Computed values

formula & symmetry & method & result \\
\hline
HZO & No. 115 & PBEsol, of the electrons alone, at long wavelengths & refractive index 2.320; birefringence magnitude 0.121 \\
ScPdIn & P-62m & r2SCAN meta-GGA & heat of formation -0.8 eV atom⁻¹ \\